LAK on r²SCAN geometries predicts that R3m-phase InGaZnO4 doped on the In site at B/(B + In) = 11.1 at.% (1.4×10²¹ B atoms/cm³) (crystal with separate Ga and Zn layers, neutral dopants in a periodic supercell, undoped r2SCAN lattice parameters, Cs site symmetry, without SOC) (remark: the same calculation in HSE06 missed its lab check; another form is close in energy, and other methods may prefer it) has a computed change in the band gap on doping (between the host-like band edges) of -0.070 eV. DFT-r2SCAN predicts that 4H-SiC:Pb (P63mc, [Pb] = 1.3×10²¹ cm⁻³, 2.78% of Si sites) (charge-neutral periodic doping, hexagonal site bonded to 4 carbon atoms, cell fixed to the undoped r2SCAN lattice, dopant site symmetry 3m, no spin-orbit interaction) (remark: the same calculation in HSE06 missed its lab check; another form is close in energy, and other methods may prefer it) has a computed change in the band gap on doping (between the host-like band edges) of -0.041 eV. LAK on r²SCAN+rVV10 geometries gives 2H-MoS2:Zr (P63/mmc, [Zr] = 7.7×10²⁰ cm⁻³, 4.17% of Mo sites) (bulk layered structure, periodically repeated neutral impurities, r2SCAN+rVV10 lattice of the pure host, spin-orbit coupling not included) (remark: not checked against measurements; its carriers just fill a band of the ordered array, and might be free in a random alloy) a computed change in the band gap on doping (between the host-like band edges) of -0.088 eV. HSE06 on r²SCAN geometries gives InGaZnO4 (R3m) with Br on 6.25% of the O sites (3.1×10²¹ cm⁻³) (crystal with Ga and Zn in separate layers, periodic array of neutral dopants, site beside 1 Ga and 3 Zn, at the undoped r2SCAN lattice, site symmetry 3m, no spin-orbit coupling) (remark: this method missed its lab check; the structure may be peculiar to so small a cell) a computed change in the band gap on doping (between the host-like band edges) of -0.127 eV. LAK on r²SCAN geometries gives heavily oxygen-doped 3C-SiC (F-43m, doping concentration 3.0×10²¹ cm⁻³, 6.25% Si-site substitution) (neutral dopant superlattice, r2SCAN cell parameters of the undoped host, mm2 (C2v) symmetry at the dopant, SOC excluded) (remark: not checked against measurements; other states lie between the host-like edges) a computed change in the band gap on doping (between the host-like band edges) of 0.413 eV. TASK on r²SCAN geometries predicts that InAlP2 (P-4m2) with 1.56% Si substitution for P (3.4×10²⁰ cm⁻³) (non-SOC calculation, ordered alloy host at its undoped r2SCAN lattice constants, periodic neutral impurity array) (remark: not checked against measurements; other states lie between the host-like edges; the band edge that is followed isn't the host's outermost in this method) has a computed change in the band gap on doping (between the host-like band edges) of -0.037 eV. HSE06 on r²SCAN geometries gives the F-43m phase of InP with Hg-for-In substitution at 6.25% of the In positions (doping level 1.2×10²¹ cm⁻³) (periodically arranged neutral impurities, cell dimensions from r2SCAN+rVV10 for the undoped crystal, no spin-orbit interaction) (remark: this method missed its lab check) a computed change in the band gap on doping (between the host-like band edges) of -0.145 eV. DFT-r2SCAN predicts that AlAs (F-43m) with Si on 3.12% of the As sites (6.8×10²⁰ cm⁻³) (periodic array of neutral dopants, at the undoped r2SCAN lattice, no spin-orbit coupling) (remark: the same calculation in HSE06 missed its lab check) has a computed change in the band gap on doping (between the host-like band edges) of -0.123 eV. LAK on r²SCAN geometries gives β-Ga2O3 (C2/m) with Bi on 1.67% of the Ga sites (6.3×10²⁰ cm⁻³) (periodic array of neutral dopants, site beside 6 O, at the undoped r2SCAN lattice, no spin-orbit coupling) (remark: not checked against measurements; other states lie between the host-like edges) a computed change in the band gap on doping (between the host-like band edges) of 0.174 eV. TASK on r²SCAN geometries predicts that MgZnO2 (Pmc21) with Hf on 6.25% of the Mg sites (1.3×10²¹ cm⁻³) (ordered alloy, periodic array of neutral dopants, at the undoped r2SCAN lattice, no spin-orbit coupling) (remark: the same calculation in HSE06 missed its lab check) has a computed change in the band gap on doping (between the host-like band edges) of -0.208 eV. HSE06 on r²SCAN geometries predicts that InGaZnO4 (R3m) with Se on 11.1% of the Ga sites (1.4×10²¹ cm⁻³) (crystal with Ga and Zn in separate layers, periodic array of neutral dopants, at the undoped r2SCAN lattice, site symmetry m, no spin-orbit coupling) (remark: not checked against measurements; another form is close in energy, and other methods may prefer it; other states lie between the host-like edges) has a computed change in the band gap on doping (between the host-like band edges) of 0.358 eV and a computed gap between the doped cell's filled and empty bands (at the sampled k-points) of 1.990 eV. TASK on r²SCAN geometries predicts that InAs (F-43m) with Hf on 3.12% of the In sites (5.6×10²⁰ cm⁻³) (periodic array of neutral dopants, at the undoped r2SCAN+rVV10 lattice, no spin-orbit coupling) (remark: the same calculation in HSE06 missed its lab check; dopant states pin the Fermi level, so the carrier count is an estimate) has a computed change in the band gap on doping (between the host-like band edges) of 0.180 eV. TASK on r²SCAN geometries predicts that AlAs (F-43m) with C on 1.56% of the As sites (3.4×10²⁰ cm⁻³) (periodic array of neutral dopants, at the undoped r2SCAN lattice, no spin-orbit coupling) (remark: the same calculation in HSE06 missed its lab check) has a computed change in the band gap on doping (between the host-like band edges) of -0.019 eV. HSE06 on r²SCAN geometries predicts that Zn2SnO4 (P4122) with H on 3.12% of the O sites (1.5×10²¹ cm⁻³) (periodic array of neutral dopants, site beside 3 Zn and 1 Sn, at the undoped r2SCAN lattice, site symmetry 1, no spin-orbit coupling) (remark: this method missed its lab check) has a computed change in the band gap on doping (between the host-like band edges) of 0.145 eV. TASK on r²SCAN+rVV10 geometries predicts that 2H-MoS2 (P63/mmc) with Br on 1% of the S sites (3.7×10²⁰ cm⁻³) (bulk layered crystal, periodic array of neutral dopants, at the undoped r2SCAN+rVV10 lattice, site symmetry m, no spin-orbit coupling) (remark: not checked against measurements; another form is close in energy, and other methods may prefer it; other states lie between the host-like edges; the band edge that is followed isn't the host's outermost in this method) has a computed change in the band gap on doping (between the host-like band edges) of -0.011 eV. HSE06 on r²SCAN+rVV10 geometries predicts that γ-InSe (R3m) with Cd on 6.25% of the In sites (1.1×10²¹ cm⁻³) (bulk layered crystal, periodic array of neutral dopants, site beside 3 Se and 1 In (in its layer's lower half, along z), at the undoped r2SCAN+rVV10 lattice, site symmetry 3m, no spin-orbit coupling) (remark: this method missed its lab check; another form is close in energy, and other methods may prefer it) has a computed change in the band gap on doping (between the host-like band edges) of -0.113 eV. HSE06 on r²SCAN geometries predicts that Al_Mg-doped MgZnO2 (Pmc21) at 6.25% site fraction, 1.3×10²¹ Al/cm³ (non-SOC calculation, ordered alloy host at its undoped r2SCAN lattice constants, periodic neutral impurity array) (remark: this method missed its lab check) has a computed change in the band gap on doping (between the host-like band edges) of -0.187 eV. LAK on r²SCAN+rVV10 geometries gives 2H-MoSe2:Tc (P63/mmc, [Tc] = 6.7×10²⁰ cm⁻³, 4.17% of Mo sites) (bulk layered, fixed cell of the undoped crystal (r2SCAN+rVV10), periodic neutral dopants, C2v site, SOC excluded) (remark: not checked against measurements; another form is close in energy, and other methods may prefer it; other states lie between the host-like edges) a computed change in the band gap on doping (between the host-like band edges) of -0.003 eV. HSE06 on r²SCAN geometries gives the 4H polytype of SiC (P6₃mc) in which sulfur occupies 1.56% of the carbon sites (7.6×10²⁰ dopants per cm³) (neutral dopants in a periodic cell, on a hexagonal site adjacent to 4 Si, pure-host r2SCAN lattice, site symmetry m, spin-orbit coupling excluded) (remark: not checked against measurements; another form is close in energy, and other methods may prefer it; other states lie between the host-like edges) a computed change in the band gap on doping (between the host-like band edges) of -0.015 eV and a computed gap between the doped cell's filled and empty bands (at the sampled k-points) of 0.657 eV. LAK on r²SCAN geometries predicts that wurtzite CdS (P63mc) with an I-for-S substitution level of 1.39%, 2.8×10²⁰ per cm³ (periodically arranged neutral impurities, cell dimensions from r2SCAN+rVV10 for the undoped crystal, no spin-orbit interaction) (remark: the same calculation in HSE06 missed its lab check) has a computed change in the band gap on doping (between the host-like band edges) of 0.006 eV. DFT-r2SCAN gives F-43m InP containing 6.1×10²⁰ cm⁻³ of Y_In defects (3.12% of In sites) (periodically arranged neutral impurities, cell dimensions from r2SCAN+rVV10 for the undoped crystal, no spin-orbit interaction) (remark: the same calculation in HSE06 missed its lab check) a computed change in the band gap on doping (between the host-like band edges) of 0.115 eV.